crystal; symmetry; case; functional; remark; result
InBiO4; No. 63; -; HSE; doubtful: the cell is unstable against strain in DFT; "G_Hill 16.16 GPa; modulus of elasticity (Hill average) 44.44 GPa; polycrystalline Poisson's ratio ν (Hill average) 0.375; polycrystalline longitudinal sound velocity 3.406 km s⁻¹; transverse sound velocity vt of the polycrystalline aggregate 1.522 km s⁻¹; ΘD (elastic) 205.5 K"
Au2GaGe2; No. 36; -; HSE; -; calculated band gap 0.00 eV
C4H4TlI3N2; No. 2; -1.5% strain applied along the [010] axis; r²SCAN+D3(BJ); -; cell volume per atom 20.6 A^3/atom
MgSc2Ir; No. 123; ε_biax = -0.5% in the (110) plane; MS2; -; "D(E) averaged from about 0.2 eV below to about 0.2 eV above EF 0.571 states/eV per atom; Fermi-surface average of vF 4.070 10⁵ m/s"
Sr2ZrPdO6; No. 123; ordering with P4/mmm symmetry, 33% of pairs unlike; PET-OMat-S (machine-learned potential); -; total energy with respect to the Fm-3m-ordered phase 61.26 meV atom⁻¹
Mg3IrO6; No. 148; ε_biax = +2% in the (0001) plane; r²SCAN; doubtful: two programs disagree under PBEsol; "reflectance at 589 nm 31.88 %; absorption index k at 589 nm 1.619; absorption index k at 193 nm 1.111"
SrCaAu2Sn2; No. 164; -; r²SCAN; -; "length of lattice vector a 4.810 angstrom; unit-cell edge length c 7.656 angstrom; ρ_calc 8.218 g/cc; average nearest-neighbor distance 2.970 angstrom"
CaB2F8; No. 164; (0001) in-plane biaxial strain of +1.6%, no out-of-plane cell relaxation; HSE; -; calculated direct band gap 10.07 eV